{"formula": "In6Te3Se2S", "sg": "P1", "xc": "vdW-DF3-opt2", "hole effective mass (harmonic mean over directions) [mₑ]": 0.276}
{"formula": "Pb2SnSeTe2", "sg": "Imm2", "xc": "r2SCAN+rVV10", "hole effective mass (harmonic mean over directions) [mₑ]": 0.074}